Calculated properties

Task: estimate the r²SCAN result for V_O–2H complex near the interface of a-La₂O₃ on a-SiO₂ (6.0 Å into the amorphous SiO2 from interface 1) (remark: one site in one model; a metastable level in HSE06; the passivant doesn't stay bonded at the defect; the same calculation in HSE06 missed its lab check).
Answer: (+2/+1) charge transition level above the VBM of amorphous La₂O₃ 1.44 eV